Computed values

[PET-OMat-S (machine-learned potential)] orthorhombic In2GaSb3 in #44, under uniaxial strain of +1.2% in the [100] direction: energy difference ΔE with respect to the unstrained lattice = 0.756 meV atom⁻¹, uniaxial stress (+ tensile, − compressive) = 0.598 GPa
[PBE] hexagonal InGaO3, under uniaxial strain of +3% in the [0001] direction, other dimensions fixed: energy difference ΔE with respect to the unstrained lattice = 8.077 meV atom⁻¹, uniaxial stress (+ tensile, − compressive) = 6.997 GPa